Simulation summary

According to self-consistent phonons (a learned potential corrected by r²SCAN+rVV10, on DFT's structure as the potential relaxed it when warm), Sr5As4 (Cmce) (temperature: 300) has a lowest static mode wavenumber in the superlattice at room temperature from SCPH using an r2SCAN-corrected machine-learned force field of 16 cm⁻¹, a SCPH static frequency of the lowest cell-doubling phonon at room temperature with an r2SCAN-corrected MLIP of 16 cm⁻¹, a static SCPH frequency of the lowest zone-center optical mode at room temperature using an r2SCAN-corrected MLIP of 48 cm⁻¹, a static frequency of the softest zone-centre optic mode, when that mode is polar, from SCPH at room temperature using an r²SCAN-corrected interatomic potential of 48 cm⁻¹, a σ^A (300 K, SCPH, r²SCAN+rVV10-corrected ML potential) of 0.21 and a SCPH atomic volume at room temperature using an r2SCAN-corrected potential of 29.95 Å³/atom. According to r²SCAN with the coupling to phonons, Zr7N6H2 (R-3m) has an electronic specific heat coefficient γ calculated with r2SCAN of 17.25 mJ/(mol K²). According to r²SCAN+rVV10, the (107) surface plane of BaBe8As2P4 (Immm) has a surface formation energy of 0.67 J/m^2. According to r²SCAN+rVV10, the (510) surface of In5AsP4 (Cmc21) has a surface formation energy of 0.72 J/m^2. According to r²SCAN+rVV10, GeTe (P2_13) has a formation enthalpy of -0.03 eV per atom. Measurements on GeTe (R3m) find a formation enthalpy of -33.4 kJ/mol (298 K). According to r²SCAN+rVV10, TlCuSe4 (P2_12_12_1) (temperature: 300) has a phonon thermal conductivity κ_ph in the direction where it is highest, from the Boltzmann equation with r2SCAN at room temperature of 0.61 W/mK, a lattice contribution to the thermal conductivity at room temperature (directional average, single isotope per element, r2SCAN + BTE) of 0.40 W/mK, a relative weight of four-phonon processes in the scattering of heat-conducting phonons at room temperature (r2SCAN Boltzmann transport) of 17.0 %, a phonon MFP at 50% of cumulative κ_L at room temperature from the Boltzmann transport equation with r2SCAN of 7.5 nm, a lattice thermal conductivity along the a axis at room temperature from the Boltzmann transport equation with r2SCAN of 0.61 W/mK and a b-axis lattice thermal conductivity at room temperature from the Boltzmann transport equation with r2SCAN of 0.29 W/mK. According to TASK, As2Se3 (R-3m) has a theoretical smallest vertical gap minus fundamental gap at the TASK level of 0.04 eV. According to HSE06, MgSb2Te4 (R-3m) has a theoretical band-gap energy of 0.56 eV.